1. KNaSeO3 (space group P63): GGA-PBE ρ_calc 3.11 g cm⁻³, energy relative to competing phases 25 meV atom⁻¹, cohesion energy 3.76 eV/atom
2. Cr3VO6 (space group R3), start: r²SCAN: spin-polarised G₀W₀@r2SCAN E(lowest empty d) − E_CBM (G0W0, r2SCAN starting point) 0.00 eV
3. Pr3Ru3I (space group R-3m): GGA-PBEsol mean atomic volume 26.5 A^3/atom
4. Mn2FeBe3 (space group C2/m): r²SCAN E_f -0.12 eV/atom
5. Tc2Al5 (space group P4/mbm): r²SCAN ρ_calc 5.10 g cm⁻³, energy relative to competing phases 209 meV atom⁻¹, cohesion energy 4.66 eV/atom, N(E_F) 0.42 per eV per atom
6. MoMn2B4 (space group Immm): r²SCAN maximum magnetic moment on an individual atom 2.21 μ_B, saturation magnetic polarisation J_s 0.83 T, magnitude of the spin polarization at the Fermi level 23 %, ferromagnetic stabilization energy relative to the lowest competing magnetic order 13 meV per magnetic atom
7. KMo4S8 (space group P-6m2): r²SCAN ρ_calc 3.75 g cm⁻³, cohesion energy 4.62 eV/atom, N(E_F) 0.38 per eV per atom
8. Ag3NiTeF3 (space group P6322): GGA-PBE ρ_calc 6.31 g cm⁻³, energy relative to competing phases 135 meV atom⁻¹, cohesion energy 3.14 eV/atom